According to r²SCAN, MgAl2As2 (space group R-3m) has a volume of 21.4 Å³/atom.
According to r²SCAN, dicalcium stannide (space group I4/mmm, #139) has a volume of 30.6 Å³/atom.